Calculated properties

Task: estimate the HSE06 result for the Ta$_2$SnO$_6$ (110) surface (space group C2/m) (d$_{slab}$ = 3.5 Å) (remark: doubtful: the cell's symmetry or starting geometry may have kept it from a lower structure).
Answer: surface energy γ 0.62 J/m2

Task: estimate the LDA result for the In$_3$AlAs$_4$ (11$\bar{2}$0) surface (space group P3m1) (d$_{slab}$ = 10.5 Å) (remark: doubtful: it includes the strain energy of another functional's geometry).
Answer: surface energy γ 0.59 J/m2

Q: What does PBEsol give for the α-Sr$_2$CrO$_4$ (001) surface (d$_{slab}$ = 18.8 Å)?
A: The surface energy γ is 0.65 J/m2.

Q: What does HSE03 give for the NiSn$_4$ (100) surface (space group P4/nbm) (d$_{slab}$ = 6.3 Å) (remark: doubtful: it includes the strain energy of another functional's geometry)?
A: The surface energy γ is 0.33 J/m2.

Task: estimate the LDA result for the (11-20) surface of KIrF6 (space group R-3m) (7.6 Å film) (remark: doubtful: it includes the strain energy of another functional's geometry).
Answer: surface energy γ 0.20 J/m2

Q: What does SevenNet-0 (machine-learned potential) give for the BaSF (100) surface (space group C2/m) (d$_{slab}$ = 5.9 Å)?
A: The surface energy γ is 0.44 J/m2.

Q: What does rMS-RPBEl give for the In$_3$SbS$_6$ (010) surface (space group P2$_1$/m) (d$_{slab}$ = 5.8 Å) (remark: doubtful: it includes the strain energy of another functional's geometry)?
A: The surface energy γ is 0.43 J/m2.

Q: What does r2SCAN give for the La$_2$NiCuO$_6$ (11$\bar{2}$0) surface (space group R$\bar{3}$) (d$_{slab}$ = 8.2 Å)?
A: The surface energy γ is 1.21 J/m2.

Task: estimate the HISS result for the (010) surface of RbKC2 (space group Pnma) (5.7 Å film) (remark: doubtful: it includes the strain energy of another functional's geometry).
Answer: surface energy γ 0.25 J/m2

Q: What does r2SCAN+rVV10 give for the Cr$_5$Al (110) surface (space group P4/mmm) (d$_{slab}$ = 8.1 Å) (remark: doubtful: it includes the strain energy of another functional's geometry)?
A: The surface energy γ is 4.33 J/m2.

Task: estimate the LDA result for the (010) surface of Y2S3 (space group Pnma) (7.7 Å film) (remark: doubtful: it includes the strain energy of another functional's geometry).
Answer: surface energy γ 1.07 J/m2

Task: estimate the HSE06 result for the FeCo$_4$Ni$_8$ (100) surface (space group C2/m) (d$_{slab}$ = 7.8 Å) (remark: doubtful: it includes the strain energy of another functional's geometry).
Answer: surface energy γ 1.99 J/m2